the aqueous equilibrium [B(HO2)(OH)3]⁻ + H2O2 ⇌ [B(HO2)2(OH)2]⁻ + H2O, ligand, in any protonation state: peroxide by ωB97M-V/SMD//B3LYP-D4 with 12 explicit outer waters (remark: not checked against measurements, and ωB97M-V/SMD's mean absolute error on binding constants is 1.8 log units) => log K at 25 °C 3.4, standard Gibbs free energy of reaction at 25 °C -19.6 kJ/mol
reaction HCl* → Cl* + H* on Al-terminated θ-CuAl2(001) precovered with 5.5 Cl per nm², slab cell with a surface area of 1.46 nm² by rev-vdW-DF2 (remark: not checked against measurements; an adsorbed state may be short-lived) => reaction energy with each species adsorbed separately -0.84 eV
cyclo[C(CH3)(SiCl2)CHCHCHCH] adsorbed on Sc/Si-terminated ScSi(010) (axes c < a < b) by r2SCAN+rVV10//rev-vdW-DF2 (remark: the same calculation in rev-vdW-DF2 missed its lab check; some starts fell apart, so it may be short-lived) => formation energy referenced to gas-phase CH4, SiH4, HCl and H2 3.28 eV
LaAlGe (I41md), r2SCAN structure by r2SCAN with spin–orbit coupling + Boltzmann transport with a constant mean free path (remark: the same calculation in r2SCAN missed its lab check) => ordinary low-field Hall coefficient RH for B ∥ a at 295 K (negative for electrons) -17.4 ×10⁻¹⁰ m³/C, ordinary Hall coefficient R0 in the low-field limit (T = 295 K, H ∥ c, negative for electrons) 32.4 ×10⁻¹⁰ m³/C, orientationally averaged weak-field ordinary Hall coefficient at 295 K -0.770 ×10⁻¹⁰ m³/C